Computed values

According to harmonic transition-state theory on optB88-vdW//rev-vdW-DF2, (CH3)2NNH2* → CH3N(CH2)NH2* + H*, Ru(0001), 3.1 Me-amd nm⁻² precoverage (1.59 nm² cell, Me-amd: N,N'-dimethylacetamidinate) (remark: the same calculation in rev-vdW-DF2 missed its lab check on clean surfaces' barriers; may be too fast, as any rise to the separated fragments isn't counted) has a log10 k_f(200 °C) in s⁻¹ of 6.8, a log10 k_f(300 °C) in s⁻¹ of 7.8 and a log10 k_f(400 °C) in s⁻¹ of 8.5.
According to harmonic transition-state theory on rev-vdW-DF2, the elementary step HCHO* → CH2* + O* on I-covered Mo(110) with 6.2 preadsorbed I atoms per nm² (1.12 nm² surface supercell) (remark: this method missed its lab check on clean surfaces' barriers) has a log10 k_f(200 °C) in s⁻¹ of 10.1, a log10 k_f(300 °C) in s⁻¹ of 10.7, a log10 k_f(400 °C) in s⁻¹ of 11.1 and a log₁₀(k_−1/s⁻¹), reverse step, per site with θ = 1 for each reacting adsorbate, T = 300 °C of -5.8.
At the harmonic transition-state theory on RPBE//rev-vdW-DF2 level, CH3CH(CH3)OH* → CH3C(CH3)OH* + H*, Ir(111), 2.5 Me-amd nm⁻² precoverage (1.61 nm² cell, Me-amd: N,N'-dimethylacetamidinate) (remark: may be too fast, as any rise to the separated fragments isn't counted; the reactant is unbound in this method, so this means little) shows a log10 k_f(200 °C) in s⁻¹ of -3.5, a log10 k_f(300 °C) in s⁻¹ of -0.8 and a log10 k_f(400 °C) in s⁻¹ of 1.2.
According to harmonic transition-state theory on optB88-vdW//rev-vdW-DF2, HI* dissociation into H* and I* on CO-covered Rh(111) (CO coverage 9.9 nm⁻²) (1.01 nm² surface supercell) (remark: the same calculation in rev-vdW-DF2 missed its lab check on clean surfaces' barriers; the layer rearranges into a higher form than its reference, and a lower one may exist) has a log10 k_f(200 °C) in s⁻¹ of 8.2, a log10 k_f(300 °C) in s⁻¹ of 9.0 and a log10 k_f(400 °C) in s⁻¹ of 9.5.